DFT results

amorphous silicon oxycarbide with 9% C and no H (modelled as Si42C10O64), one NH3 molecule, at one cell's bottleneck, in a ring of 9 Si and 9 O atoms, centred 2.39 Å from the nearest atom of the undisturbed glass, closest contact H to O 2.17 Å, at the transition state by r2SCAN+rVV10 (remark: the glass is a bond-switching model; for the intact gas, which may also react with the glass) -> molecular Bader charge 0.06 e, bond length (maximum over the molecule's bonds) 1.021 Å, largest atomic displacement u_max (glass atoms only) 0.40 Å, distortion energy of the glass matrix 0.60 eV
MoSi2 (moly disilicide) (space group I4/mmm, No. 139), C11b structure, in biaxial tension in (100), equal strains in the plane, free along its normal by PBEsol -> mean in-plane Cauchy stress at a biaxial strain of 0.8% 3.95 GPa, mean in-plane Cauchy stress at a biaxial strain of 2% 9.33 GPa, mean in-plane Cauchy stress at a biaxial strain of 4% 17.0 GPa, mean in-plane Cauchy stress at a biaxial strain of 6% 22.8 GPa, mean in-plane Cauchy stress at a biaxial strain of 8% 26.9 GPa